DFT results

According to DFT (r2SCAN), orthorhombic MgNi2O4 [Cmcm, No. 63] has a lattice parameter along the a axis of 2.856 angstrom, a unit cell dimension b of 9.325 angstrom and a unit cell dimension c of 9.264 angstrom.

According to hybrid DFT (HSE06), trigonal Y3Sc2InN6 [P-3m1, No. 164] has a calculated max. energy gap near EF of 1.420 eV and a calculated energy of the lowest unoccupied state relative to the highest occupied state of 1.420 eV.

At the DFT (r2SCAN) level, V_Zn^{×} (4-fold site) in tetragonal Sr2Au4AgZn3 [P-4m2, No. 115] (30-site supercell) shows a mean density of states in a window of roughly ±0.4 eV centred on EF of 0.359 states/eV per atom.

At the WC level, a tetragonal Ta3Ge2(100) slab [P4/mbm, No. 127] (13.6-Å-thick slab) shows a mean density of states in a window of roughly ±0.2 eV centred on EF of 0.511 states/eV per atom.

At the r2SCAN+D3(BJ) level, TaMo3Se7Cl [Amm2] (close pair) shows a mean density of states in a window of roughly ±0.4 eV centred on EF of 0.426 states/eV per atom and a pair association energy (negative favors association) of 0.337 eV.

According to DFT (PBEsol), a rhombohedral Y4AuCu2Zn(10-10) slab [R-3m, No. 166] (5.7-Å-thick slab) has a work function Φ of 3.26 eV.

At the PET-OMat-S (machine-learned potential) level, a neutral Si-on-Te antisite (next to 2 Cu and 2 Si) in Cu2SiTe3 [Cm] (30-atom cell, from the pure elements) shows a formation enthalpy of 1.00 eV.

At the DFT (r2SCAN) level, the (100) surface of AgZnAsO4 [I-4] (5.0 Å film) shows a surface energy σ of 0.54 J/m^2.

At the DFT (r2SCAN) level, rhombohedral BaRhAg2In4 [R-3m, No. 166] shows a mean density of states in a window of roughly ±0.2 eV centred on EF of 0.371 states/eV per atom.

At the hybrid DFT (HSE06) level, a tetragonal La2Mn2O3Se2(100) slab [I4/mmm, No. 139] (4.0-Å-thick slab) (remark: not the ground state) shows a CBM depth below vacuum of 2.81 eV.

According to HSEsol, Zn2Sn2NAs3 [C2] has a calculated max. energy gap near EF of 0.358 eV and a calculated energy of the lowest unoccupied state relative to the highest occupied state of 0.358 eV.

At the r2SCAN+rVV10 level, a neutral Bi vacancy in LiBaBi [P4/nmm] (24-atom cell, from the pure elements) shows a formation enthalpy of 3.83 eV.